{"formula": "bare (111)-oriented palladium surface", "case": "surface Pd atom (bonded to 9 Pd, and to C of the adsorbate; 0.1 Å above the adsorbate-free surface's top heavy atom) beside intact adsorbed hexafluoroacetylacetone (enol), θ = 0.95 nm⁻²", "xc": "RPBE ΔSCF on r2SCAN+rVV10 geometries", "remark": "its lab check passed, but had no case like this", "BE(Pd 3d5/2) relative to the Fermi edge with single-line experimental calibration [eV]": 335.64, "Pd 3d5/2 core-level shift with respect to the substrate line [eV]": 0.55}